r²SCAN gives orthorhombic tantalum cobalt carbide Ta4CoC2 (Cmcm) a bulk elastic modulus of 268 GPa.
r²SCAN+rVV10 predicts that tetragonal strontium indium phosphide SrInP (P4/nmm) has a bulk elastic modulus of 41 GPa.